We ran vdW-DF2 on Sn3Si5GeC3 in Cm, no. 8 and found that its volume is 19.9 Å^3/atom.
We ran GGA-PBEsol on CaAl2Se4 in I422, no. 97 and found that its volume is 24.4 Å^3/atom.
When Cd3Sn3S4Se2 in P3m1, no. 156 is calculated with r²SCAN, the volume is 23.2 Å^3/atom.
When Al5AsSb4 in R3m (at 3 GPa) is calculated with PET-MAD-S 1.6 (machine-learned potential), the volume is 26.8 Å^3/atom.